Simulation summary

tetragonal PtRhW(110) surface [I4mm, tetragonal], 9.7-Å-thick slab by GGA-PBEsol => electronic DOS in a window of about ±0.2 eV centered on the Fermi energy 1.022 states/eV per atom
monoclinic BiAuPtBaSb [P21/m, monoclinic] by r²SCAN+D3(BJ)+SOC => computed E_gap 0.00 eV
V3S4 [P63/m], Ti substituting for V, 1 in 12 by GGA-PBEsol => electronic DOS in a window of about ±0.4 eV centered on the Fermi energy 0.565 states/eV per atom
FeRhNi6 [P4/mmm], Co substituting for Fe, 1 in 4 by vdW-DF2 => electronic DOS in a window of about ±0.4 eV centered on the Fermi energy 1.398 states/eV per atom, degree of spin polarisation around E_F -43.20 %, net magnetic moment of the simulation cell (spin only) 27.54 μ_B, largest on-site spin moment 2.759 μ_B
zinc(II) bromide, neutral Br vacancy in a sheet, calculated in a cell of 36 atoms by r²SCAN+D3(BJ)-ATM => work function φ 3.39 eV
TiCoCuSn [F-43m] by r²SCAN => lattice constant a 6.097 Å
tetragonal In3PtMg12 [P4/mmm, tetragonal], substitutional Sn on the In site (site 2 of 2), on 1 of 6 sublattice sites by rMS-RPBEl => electronic DOS in a window of about ±0.4 eV centered on the Fermi energy 0.401 states/eV per atom
trigonal Ta5HfC6 [P-3m1, trigonal], neutral C vacancy (site 2 of 3), 48-atom cell, μ_i = μ_i(pure element) by HSE06 (remark: doubtful: it includes the strain energy of another functional's geometry) => E_form 0.47 eV
Pt2CuIn [I4/mmm], (100) surface, 6.0 Å film by HSE12s (remark: doubtful: it includes the strain energy of another functional's geometry) => E_surf 1.53 J m⁻²
RhPtNiAl3 [P4mm], (110) surface, 6.2 Å film by r²SCAN => work function φ 4.89 eV
tetragonal stannic sulfide [I41/amd, tetragonal], substitutional Fe on the Sn site, on 1 of 8 sublattice sites by WC => net magnetic moment of the simulation cell (spin only) 2 μ_B, largest on-site spin moment 1.642 μ_B
BaH4O2Br2 [C2/c] by HSE06 => cell volume per atom 16.3 A^3/atom
ZnTi3C2 MAX phase, neutral C vacancy, 48-atom cell, μ_i = μ_i(pure element) by r²SCAN => E_form 2.70 eV
VSe [Cmcm], Na substituting for V, 1 in 16 by MACE-MPA-0 (machine-learned potential) (remark: doubtful: it relaxed to a cell whose proportions differ from the given one's by over 8%) => substitutional energy -1.43 eV
AgCu5Zn4 [P4/mmm], (110) surface, 6.2 Å film by r²SCAN (remark: doubtful: the cells may differ in a second way, such as a distortion that only some of them made, so their differences needn't come from the stated change) => mean nearest-neighbour (NN) spacing 2.502 Å, slab thickness between the outermost nuclei 4.434 Å, smallest interatomic separation 2.421 Å
tetragonal SrH4N2(110) surface [I41/amd, tetragonal], 7.7-Å-thick slab by mTASK => ionization potential 4.35 eV
Pd3AsSe [C2/m], (100) surface, 15.3 Å film by GGA-PBEsol => work function φ 4.70 eV
tetragonal SnAgBaNaSe4 [I-4, tetragonal], substitutional Sr on the Na site, on 1 of 4 sublattice sites by r²SCAN => substitutional energy -0.60 eV
orthorhombic Ba3Ge4 [Cmmm, orthorhombic], neutral Ge self-interstitial, 28-atom simulation cell, Ba-rich chemical potentials by AM05 (remark: doubtful: it includes the strain energy of another functional's geometry) => E_form 1.66 eV
monoclinic Al4Ni2Co [C2/m, monoclinic] by r²SCAN-L => electronic DOS in a window of about ±0.4 eV centered on the Fermi energy 0.271 states/eV per atom
trigonal MnRaTeO6 [P312, trigonal], neutral interstitial Xe atom, 27-atom cell, μ_i = μ_i(pure element) by HSE06 (remark: doubtful: it includes the strain energy of another functional's geometry) => E_form 4.86 eV
tetragonal IrV8(100) surface [I4/mmm, tetragonal], 17.8-Å-thick slab by HSE06 => electronic DOS in a window of about ±0.2 eV centered on the Fermi energy 0.727 states/eV per atom
tetragonal Pd2ScLa(110) surface [P4/mmm, tetragonal], 9.5-Å-thick slab by HSE06 => electronic DOS in a window of about ±0.2 eV centered on the Fermi energy 0.571 states/eV per atom
tetragonal CsIF(001) surface [I4/mmm, tetragonal], 10.5-Å-thick slab by r²SCAN+D3(BJ) (remark: doubtful: it includes the strain energy of another functional's geometry) => E_surf 1.10 J m⁻²
trigonal VTiZrN3 [P3m1, trigonal], substitutional Hf on the Zr site, on 1 of 4 sublattice sites by GGA-PBEsol (remark: doubtful: the cells may differ in a second way, such as a distortion that only some of them made, so their differences needn't come from the stated change) => electronic DOS in a window of about ±0.4 eV centered on the Fermi energy 0.499 states/eV per atom
orthorhombic AlGaNiRu [Pmmm, orthorhombic] by r²SCAN+rVV10 => electronic DOS in a window of about ±0.4 eV centered on the Fermi energy 0.293 states/eV per atom
InSbSe, substitutional Pb on the Sb site (site 2 of 2) in a sheet, on 1 of 12 sublattice sites by r²SCAN+rVV10 (remark: doubtful) => ionization potential 5.17 eV
orthorhombic Ni3Pt4Co3Fe6 [Cmmm, orthorhombic], substitutional Al on the Fe site (next to 2 Co, 4 Fe, 2 Ni and 4 Pt), on 1 of 12 sublattice sites by HSE06 (remark: doubtful: it includes the strain energy of another functional's geometry) => substitutional energy -0.96 eV
tetragonal TcCs2Br4I2(100) surface [I4/mmm, tetragonal], 15.5-Å-thick slab by HISS => electronic DOS in a window of about ±0.2 eV centered on the Fermi energy 0.504 states/eV per atom
orthorhombic Cu3NiPt(110) surface [Imm2, orthorhombic], 8.4-Å-thick slab by OFR2 (remark: doubtful: it includes the strain energy of another functional's geometry) => E_surf 1.63 J m⁻²
monoclinic Ir2Sr2Si(010) surface [C2/c, monoclinic], 9.2-Å-thick slab by r²SCAN => mean nearest-neighbour (NN) spacing 2.617 Å, slab thickness between the outermost nuclei 8.709 Å, smallest interatomic separation 2.293 Å
monoclinic Si7Ge2Sn5 [Cm, monoclinic], neutral Ge vacancy (next to 1 Si and 3 Sn), 42-atom cell, μ_i = μ_i(pure element) by AM05 (remark: doubtful: it includes the strain energy of another functional's geometry) => E_form 1.43 eV